AM05 run on SnPd7P2 [Fmmm, no. 69], (110) surface plane, t_film = 7.9 Å finished: E_vac − E_F = 4.49 eV